With r2SCAN+D3(BJ), we obtain for a sheet of ReSeTe (P-1) (2 layers) a conduction band minimum below the vacuum level of 3.94 eV. With LAK, we obtain for a sheet of ScOI (C2/m) (1 layer) a conduction band minimum below the vacuum level of 3.51 eV. With DFT-HSE06, we obtain for the (11-20) surface of MgZn₃Te₄ (P3m1, No. 156) (4.3 Å slab) a conduction band minimum below the vacuum level of 2.66 eV. Calculations on the (11-20) surface of NaF₃ (R-3m, No. 166) (3.7 Å slab) with HSE12 yield a conduction band minimum below the vacuum level of 5.06 eV. With DFT-PBEsol, we obtain for the (010) surface of Li₂TeS₃ (P2₁/c, No. 14) (17.0 Å slab) a conduction band minimum below the vacuum level of 5.49 eV. With DFT-HSE06, we obtain for the (10-10) surface of Ca₆Sn₂O (P-3m1, No. 164) (11.9 Å slab) a conduction band minimum below the vacuum level of 3.14 eV. With DFT-r2SCAN, we obtain for the (11-20) surface of Ge₆SiC (R3m, No. 160) (3.8 Å slab) a conduction band minimum below the vacuum level of 4.38 eV. Calculations on the (001) surface of BiAsS₃ (Pnma, No. 62) (19.5 Å slab) with DFT-HSE06 yield a conduction band minimum below the vacuum level of 4.39 eV.